## wurtzite GaN in P63mc, As on N's site next to P on N's site, charge +1, spin 1/2, about C1 symmetry, nucleus: N with 4 Ga at 1.92 to 1.97 Å, 3.32 Å from the atom with the most spin
r2SCAN on HSE06 geometries results
¹⁴N NQCC: 0.30 MHz
net unpaired spin inside the atomic Voronoi polyhedron: 0.068 electrons

## Ni₂Si in Pnma, orthorhombic, diffusion of interstitial bromine, ground state Br on a Si site with the Si kicked out, highest saddle point for migration along [010], Br coordinated by 7 Ni and 2 Si, host Ni and Si displaced from lattice sites
DFT (r2SCAN) results
Br vibrational energy ħω (lowest of three modes, frozen host lattice): 21 meV
second-lowest of the three local vibrational mode energies of Br (host atoms fixed): 23 meV
highest of the three localised-mode energies of bromine (frozen host): 32 meV

## monoclinic (P21/c) HfO2 with S on 6.25% of the anion sites, stress-free, Hf32O60S4 cell
r2SCAN+rVV10 results
remark: not checked against measurements
direction-averaged optical permittivity: 5.03

## zinc-blende GaAs in F-43m, Ga on As's site next to a vacancy of As, charge +2, spin 1/2, about Cs symmetry, nucleus: As with 4 Ga at 2.43 to 2.46 Å, 4.02 Å from the atom with the most spin, mean of 2 alike
r2SCAN on HSE06 geometries results
remark: probably depends on the cell's size; the isotropic part lacks core polarization; in a test radical the isotropic part was over 25% off the all-electron value
Fermi contact hyperfine constant of ⁷⁵As: 8.89 MHz
⁷⁵As anisotropic hyperfine constant b (A∥ = a + 2b): 9.53 MHz

## reaction Rh(cod)(Cp)* → Rh(Cp)* + cod* on Rh(100), cod: 1,5-cyclooctadiene
harmonic transition-state theory on optB88-vdW//rev-vdW-DF2 results
remark: the same calculation in rev-vdW-DF2 missed its lab check on barriers; a much lower path may exist; DFT didn't follow the whole path
log10 of the forward rate constant in s⁻¹ at 200 °C: -7.2
log10 of the forward rate constant in s⁻¹ at 300 °C: -3.5
log10 of the forward rate constant in s⁻¹ at 400 °C: -1.0
log₁₀(k_−1/s⁻¹), reverse step, per site with θ = 1 for each reacting adsorbate, T = 300 °C: -19.5
base-10 logarithm of the reactive sticking coefficient at 300 °C: -3.9

## α-Al₂O₃ in R-3c, rhombohedral, gallium–vacancy defect pair (Ga_Al–V_Al), charge -1, spin 1, about C1 symmetry, nucleus: O with 4 Al at 1.86 to 2.01 Å, 2.5 Å from the atom with the most spin
r2SCAN on HSE06 geometries results
remark: in a test radical the isotropic part was over 25% off the all-electron value
Fermi contact hyperfine coupling a_iso of ¹⁷O: -10.3 MHz
anisotropic part b of the ¹⁷O hyperfine interaction (A∥ = a_iso + 2b): -10.2 MHz

## Nb₂O₅ (amorphous), reaction Nb-O + CH3OH → Nb-OCH3 + H-O of one molecule with one Nb-O bond, lowest value found among bonds of this type
r2SCAN on r2SCAN+rVV10 geometries results
remark: barely checked against measurements; a learned potential made the glass; probably about 0.2 eV too low, to judge by coupled cluster on molecules; the search is unsure in glasses with a metal; the attacked bond doesn't fully break
TS energy (relative to the isolated molecule and bare glass): 0.00 eV

## Ge in Fd-3m, Cr on Ge's site at the 30° Shockley partial, Burgers vector 1/6⟨112⟩, line along ⟨110⟩, glide plane (111), core structure: glide set, with its core atoms paired along the line, one defect per 16.1 Å of line
DFT (r2SCAN) results
remark: this method missed its lab check in Si
binding energy to the dislocation in charge state -1 (positive = attractive): 0.79 eV

## VC in Fm-3m, cubic, diffusion of interstitial oxygen, O on the C sublattice in equilibrium, displaced C ejected, ambient 1 bar H₂O plus 1 bar H₂, dilute-limit, compound formation neglected
PBEsol + harmonic transition-state theory on rescaled r2SCAN geometries and vibrations results
remark: not checked against measurements; run without spin, though r2SCAN would give the crystal moments; a lower path may have been missed
log10 permeability in atoms/(m·s) at 100 °C: -66.9
log10 permeability in atoms/(m·s) at 400 °C: -27.6
log10 permeability in atoms/(m·s) at 800 °C: -9.3

## wz-AlN:Ca,Hf with 8.33% Ca and 8.33% Hf as percentages of all cation sites, (0001)-oriented film at -2% biaxial strain, single Al₄₀Ca₄Hf₄N₄₈ special quasirandom structure, lowest unconstrained polarization-switching path found for 48 formula units
r2SCAN+rVV10 results
remark: not checked against measurements
ferroelectric switching barrier: 80.6 meV per formula unit

## amorphous oxide with a metal composition of In:Ga:Zn = 3:2:1, O atom (bonded to 3 In and 1 Zn; 3.01 Å from the defect) at an O vacancy (charge 0; the missing O was bonded to 2 In, 1 Ga and 1 Zn; nearest metals Ga at 1.5 Å, In at 2.1 Å, In at 2.6 Å, Zn at 2.9 Å and Zn at 3.0 Å)
DFT (r2SCAN) results
remark: not checked against measurements; a learned potential made the glass; with the core hole its sign may differ
O 1s binding energy shift in the initial-state approximation, relative to the O mean in the pristine film: -0.07 eV
initial-state O 1s core-level binding energy shift relative to the same atom in the defect-free structure: -0.17 eV

## hydroxyl-covered (0001) facet of hexagonal-phase La₂O₃ (10.0 OH/nm²), band of the O-H stretch of hydrogen-bonded OH bonded to three La (one mode per cell) at the reacting site after the step O-H* + O-HfCl3* → (O)2HfCl2* + HCl (earlier: HfCl4 binds at O-H and loses Cl as HCl), simulation cell of 1.2 nm²
DFT-PBEsol results
remark: not checked against measurements; one of several forms of this termination; the product may have lower forms; rough, from few k-points
integrated IR absorption intensity per cell, summed over both in-plane polarisations: 980 km/mol